First-principles data

Ga3Al5N4P4 (Pm), Hg substituting for Ga (Hg_Ga) (next to 3 N and 1 P), 1 in 6 | DFT (PBEsol) | substitutional energy: 1.55 eV
Pt2Al3 (P-3m1), Zr substituting for Pt, 1 in 18 | PET-MAD-S 1.6 (machine-learned potential) | substitutional energy: 4.46 eV